DFT results

* Nb2PtZn3 [P63/mmc]: r2SCAN meta-GGA interband contribution to ε2 at 0.5 eV 77, interband contribution to ε2 at 0.75 eV 63, interband contribution to ε2 at 1 eV 48, interband contribution to ε2 at 1.25 eV 42, interband contribution to ε2 at 1.5 eV 30, interband contribution to ε2 at 2 eV 21
* Ti3MoIr2 [P4/mmm]: r2SCAN meta-GGA interband contribution to ε2 at 0.5 eV 59, interband contribution to ε2 at 0.75 eV 48, interband contribution to ε2 at 1 eV 45, interband contribution to ε2 at 1.25 eV 45, interband contribution to ε2 at 1.5 eV 45, interband contribution to ε2 at 2 eV 30
* ZrTiCoIr [F-43m]: r2SCAN meta-GGA interband contribution to ε2 at 0.5 eV 53, interband contribution to ε2 at 0.75 eV 31, interband contribution to ε2 at 1 eV 32, interband contribution to ε2 at 1.25 eV 26, interband contribution to ε2 at 1.5 eV 17, interband contribution to ε2 at 2 eV 15
* Mg2GaSn2 [Cmc21]: r2SCAN meta-GGA interband contribution to ε2 at 0.5 eV 154, interband contribution to ε2 at 0.75 eV 126, interband contribution to ε2 at 1 eV 92, interband contribution to ε2 at 1.25 eV 71, interband contribution to ε2 at 1.5 eV 57, interband contribution to ε2 at 2 eV 30
* Ta2InC [P63/mmc]: r2SCAN meta-GGA interband contribution to ε2 at 0.5 eV 22, interband contribution to ε2 at 0.75 eV 23, interband contribution to ε2 at 1 eV 32, interband contribution to ε2 at 1.25 eV 31, interband contribution to ε2 at 1.5 eV 17, interband contribution to ε2 at 2 eV 14
* LaMgAu4In2 [R-3m]: r2SCAN meta-GGA interband contribution to ε2 at 3 eV 10, interband contribution to ε2 at 5 eV 5.2
* Sc2Pt9In [P4/mmm]: r2SCAN meta-GGA interband contribution to ε2 at 0.5 eV 44, interband contribution to ε2 at 0.75 eV 39, interband contribution to ε2 at 1 eV 33, interband contribution to ε2 at 1.25 eV 29, interband contribution to ε2 at 1.5 eV 23, interband contribution to ε2 at 2 eV 36
* CaZnIn4 [Cmcm]: r2SCAN meta-GGA interband contribution to ε2 at 0.5 eV 152, interband contribution to ε2 at 0.75 eV 84, interband contribution to ε2 at 1 eV 52, interband contribution to ε2 at 1.25 eV 40, interband contribution to ε2 at 1.5 eV 37, interband contribution to ε2 at 2 eV 25
* URu3B2 [P6/mmm]: r2SCAN meta-GGA interband contribution to ε2 at 3 eV 20, interband contribution to ε2 at 5 eV 9.5
* RhAu2Zn6 [C2/m]: r2SCAN meta-GGA interband contribution to ε2 at 0.5 eV 36, interband contribution to ε2 at 0.75 eV 38, interband contribution to ε2 at 1 eV 33, interband contribution to ε2 at 1.25 eV 31, interband contribution to ε2 at 1.5 eV 26, interband contribution to ε2 at 2 eV 20
* Ca3Pd4Al7 [C2/m]: r2SCAN meta-GGA interband contribution to ε2 at 3 eV 7.5, interband contribution to ε2 at 5 eV 5.5
* Sr2NiIrGe2 [Ibam]: r2SCAN+rVV10 interband contribution to ε2 at 0.5 eV 31, interband contribution to ε2 at 0.75 eV 27, interband contribution to ε2 at 1 eV 24, interband contribution to ε2 at 1.25 eV 19, interband contribution to ε2 at 1.5 eV 16, interband contribution to ε2 at 2 eV 12